Simulation summary

Q: What does HSE06 on r²SCAN geometries give for an O atom (bonded to 3 In and 1 Ga; 3.89 Å from the defect) at interstitial H (charge -1; as a hydroxyl; nearest metals Zn at 2.6 Å, In at 2.6 Å, In at 2.9 Å, In at 2.9 Å and In at 3.0 Å) in amorphous In-Ga-Zn-O (In:Ga:Zn = 2:1:2) (remark: such values missed their lab check; a learned potential made the glass; it may ionize in a larger cell; metals trap two of the electrons, and in HSE06 such forms are almost never as stable as charge +1)?
A: The quadrupole coupling C_Q of ¹⁷O is -3.29 MHz.

Q: What does PBE0-D3(BJ)//ωB97X-D3(BJ) give for an intermediate species formed as PtF6 and CH3SH undergo gas-phase protonolysis to Pt(CH3S)F5 and HF (triplet, whose only reacting bonds are the old Pt-F and the new H-F) (remark: not checked against measurements; strong spin-orbit coupling is left out)?
A: The enthalpy at 298 K relative to the separated reactants is -238.0 kJ/mol.

Task: estimate the r²SCAN+rVV10 result for the etch step (*GeH)(*Si)2Si(OH) + H2O(g) + H2O(g) → (*GeH)(*Si)Si(OH)2 + *SiH + H2O(g) (H2O breaking the Si-Si back bond, with a second H2O as the proton's relay) on Si0.5Ge0.5(100), with OH on each dimer's Si and H on its Ge, on alternate sides of the row (at the Si that starts bonded to O at 1.66, Si at 2.35, Si at 2.36 and Ge at 2.47 Å, whose 2.36 Å bond breaks, 1.22 nm² cell) (remark: not checked against measurements; one random arrangement of the alloy).
Answer: co-adsorption energy of both molecules before reaction (negative if bound) -1.35 eV, reaction energy (from the separated reactants to the separated products) -0.63 eV, reaction energy (from the separated reactants to the adsorbed products, before desorption) -1.31 eV and desorption energy of the gaseous product 0.68 eV

Q: What does rev-vdW-DF2 give for the band of the symmetric N-H stretch of weakly hydrogen-bonded NH2 bonded to Si (one mode per cell) at the reacting site before the step N-H* + SiHCl3 → N-SiHCl2* + HCl on β-Si3N4(0001) with 6.0 NH2 and 6.0 NH per nm² (1.5 nm² cell)?
A: The mean length of the stretching bonds is 1.021 Å.

Task: estimate the RPBE//rev-vdW-DF2 result for CH2OH adsorbed on Ir(111) already carrying 7.8 CO adsorbates per square nanometre (supercell area of 1.03 nm²) (remark: the same calculation in rev-vdW-DF2 missed its lab check on clean surfaces; the layer rearranges into a higher form than its reference, and a lower one may exist).
Answer: formation energy (against CH4(g), H2O(g) and H2(g)) 2.43 eV and change in adsorption energy from the clean surface (positive if weaker) 0.82 eV

Q: What does ωB97M-V/C-PCM//B3LYP-D4 give for HF2⁻ attack on Zn(OH)(H2O)2–OIn(OH)2(H2O) with Zn–O bond rupture in water (molecular model of indium, gallium, zinc or tin oxides such as IGZO or ITO) (explicit solvation by 3 further H2O, 1 mol dm⁻³ etchant, mechanism in which the metal first coordinates the new ligand) (remark: this method missed its lab check; includes the metal's uptake of water; the metal may hold too few waters; forms with a further bridge, which can be much lower, were left out)?
A: The Gibbs energy of the first transition state relative to the separated reactants (Zn-F forms, 25 °C) is -25.2 kJ/mol, the Gibbs energy of the intermediate relative to the separated reactants (with the bond whole and a new group other than water on the metal, 25 °C) is -48.4 kJ/mol, the Gibbs energy of the second transition state relative to the separated reactants (Zn-O breaks, 25 °C) is -29.0 kJ/mol and the Gibbs energy of the product complex relative to the separated reactants (25 °C) is -33.3 kJ/mol.

Task: estimate the HSE06-D3(BJ)//r²SCAN+rVV10 with a ωB97M-V cluster correction result for the etch step (*O)Si(OH)3 + H2O(g) + H2O(g) → *OH + H2O(g) + Si(OH)4(g) (H2O breaking the last Si-O back bond, with a second H2O as the proton's relay; once the site has reacted with 2 H2O) on amorphous SiO2 with 1.4 free OH per nm² (at the Si that starts bonded to O at 1.62, O at 1.62, O at 1.63 and O at 1.64 Å, whose 1.64 Å bond breaks, 1.45 nm² cell) (remark: not checked against measurements; one patch of a glass that a learned potential made; one site of one small amorphous model; the surface is metastable, as it has a lower form).
Answer: co-adsorption energy of both molecules before reaction (negative if bound) -1.16 eV, reaction energy (from the separated reactants to the separated products) 0.94 eV, reaction energy (from the separated reactants to the adsorbed products, before desorption) -0.73 eV and desorption energy of both gaseous products 1.67 eV

Q: What does r²SCAN on r²SCAN+rVV10 geometries give for a C atom (in C9H17N2Zr; bonded to H, 2 C and Zr; one of 5 alike) of the adsorbed product of the step Si-H* + ZrCp(NMe2)3 → Si-Zr(C5H5)(NMe2)2* + HNMe2 on Si(100)-(2×1) with the dangling bond of every dimer atom saturated by one H (0.85 nm⁻² coverage) (remark: the product may have lower forms)?
A: The Bader charge of C (ground state) is -0.17 e, the Bader charge of C (with the core hole, counting its charge) is -1.30 e, the adsorbate's gain of Bader electrons with the core hole (which overstates the charge transfer) is 0.19 and the range of the initial-state C 1s shifts over the like atoms (highest less lowest) is 0.15 eV.

Q: What does r²SCAN+rVV10 give for the reaction H2(g) + CH3* → H* + CH4(g) (exchange with a surface group; the molecule's H atom bonds to the surface group's C atom, and the rest of the molecule stays on the surface) at a surface In atom at the trench's edge on β2(2×4) reconstruction of otherwise bare InAs(001) (H adsorbed on a neighbouring As atom, 2.96 nm² slab cell) (remark: not checked against measurements)?
A: The activation barrier (from the adsorbed state) is 1.34 eV, the transition-state energy (relative to the separated reactants) is 1.25 eV, the reverse barrier (from the adsorbed products) is 1.45 eV and the overall barrier (largest rise from any state to a later one, desorption included) is 1.34 eV.

Q: What does DFT-r2SCAN give for an O atom (bonded to 2 In and 2 Zn; 3.72 Å from the defect) at an O vacancy holding one H (charge +1; as H on metal; the missing O was bonded to 5 Zn; nearest metals Zn at 1.9 Å, Zn at 2.0 Å, Zn at 2.1 Å, Zn at 2.4 Å and Zn at 2.5 Å) in amorphous In-Zn-O with In:Zn = 1:2 (remark: not checked against measurements; a learned potential made the glass; without the cell's charged background, about 0.2 eV higher per unit of positive charge; with the core hole its sign may differ)?
A: The initial-state O 1s binding-energy shift (relative to its element's mean in the defect-free film) is -0.47 eV and the initial-state O 1s binding-energy shift (relative to the same atom without the defect) is -0.13 eV.

Task: estimate the RPBE//r²SCAN+rVV10 result for the reaction Al* + F* + Hacnac(g) → Al(acnac)* + HF(g) (acnac = 4-iminopent-2-en-2-olate) at a top Al atom (originally bonded to 6 F) on α-AlF3(01-12) at its sixfold site (1.92 nm² cell) (remark: not checked against measurements).
Answer: reaction energy of the ligand's uptake 0.25 eV

Task: estimate the PBEsol ΔSCF on r²SCAN+rVV10 geometries result for a surface Ga atom (bonded to 3 O, and to C of the adsorbate; 0.1 Å above the adsorbate-free surface's top heavy atom) beside reacted AlMe2Cl (split into CH3AlCl (on Ga and O) and CH3 (on Ga)) on clean β-Ga2O3(010) surface (0.73 nm⁻² coverage) (remark: its lab check passed, but had no case like this; the surface is metastable, as it has a lower form; other products may be lower).
Answer: core-level Ga 2p3/2 binding-energy shift (relative to the substrate's own line) -0.19 eV